DFT results

According to DD-r²SCAN, vanadium (V, which isn't a vacancy) on Ti's site in rutile TiO2 (P42/mnm) (net spin 1 μB at charge 0 and 2 μB at charge -1) (remark: depends on the cell's size; the host also self-traps holes; such values missed their lab check) has a vertical emission energy for radiative capture of a hole by the defect in charge state -1 of 1.19 eV and an E_abs for hole photoemission to the valence band from q = 0 (vertical) of 3.31 eV.
According to HISS, the P-P pair (PSi–PSi) in beta-silicon nitride (net magnetization 1 μB (q = +1), 0 μB (q = 0), metastable geometry for q = +1) (remark: it has rearranged away from the named sites; one charge is never the lowest (negative U); such values missed their lab check) has a vertical photoluminescence energy for electron capture at charge +1 of 2.69 eV, a vertical optical ionization energy, electron to the conduction band, initial charge state 0 of 5.72 eV, a vertical emission energy for radiative capture of a hole by the defect in charge state 0 of 0.91 eV and an E_abs for hole photoemission to the valence band from q = +1 (vertical) of 3.93 eV.
According to DD-r²SCAN, a vacancy of O next to interstitial H in monoclinic HfO2 (P21/c) (on the O site with 3 Hf neighbours at a mean 2.08 Å, net spin 0 μB at charge +3 and 1 μB at charge +2) (remark: one charge is never the lowest (negative U); the pair isn't bound at some charges; such values missed their lab check) has a vertical photoluminescence energy for electron capture at charge +3 of 1.33 eV and a vertical optical ionization energy, electron to the conduction band, initial charge state +2 of 3.94 eV.
According to DD-r²SCAN, the K-C pair (K_{i}–C_{O}) in quartz (silica) (P3221) (spin magnetic moments of 1 and 0 μB in charge states 0 and -1, respectively) (remark: such values missed their lab check) has a vertical photoluminescence energy for electron capture at charge 0 of 3.27 eV, a vertical optical ionization energy, electron to the conduction band, initial charge state -1 of 5.76 eV, a vertical emission energy for radiative capture of a hole by the defect in charge state -1 of 4.83 eV and an E_abs for hole photoemission to the valence band from q = 0 (vertical) of 7.31 eV.